DFT results

Task: estimate the HSE06 hybrid DFT result for AlInO3 in R3c ((10-10) biaxial strain, ε = -2%).
Answer: calculated Eg^dir 4.167 eV